Calculated properties

Hg$_{0.5}$Cd$_{0.5}$Se$_{0.6875}$Te$_{0.3125}$/InGaAs (In fraction 0.875) on InAs$_{0.9375}$Sb$_{0.0625}$(110) was studied in HSE06 with spin–orbit coupling, where its theoretical second layer's gap equals 0.165 eV.